Q: What does r2SCAN meta-GGA give for Fe1 Ir2 Ni4 [#12]?
A: The states at the Fermi level is 0.90 per eV per atom.

Q: What does r2SCAN meta-GGA give for B6 Co2 Ni1 Y2 [#65]?
A: The states at the Fermi level is 0.33 per eV per atom.